4H-SiC in P6<sub>3</sub>mc, no. 186, boron–boron defect pair (B<sub>C</sub>–B<sub>Si</sub>), 4H polytype, charge -1, spin 1/2, on the hexagonal site of Si and the quasi-cubic site of C, about Cs symmetry, nucleus: C with 1 B at 1.70 Å and 3 Si at 1.90 to 1.91 Å, 2.92 Å from the atom with the most spin, mean of 2 alike | r²SCAN on HSE06 geometries (remark: in a test radical the isotropic part was over 25% off the all-electron value) | A<sub>iso</sub>(¹³C) 19.9 MHz | b(¹³C) (where A∥ = a + 2b) 5.64 MHz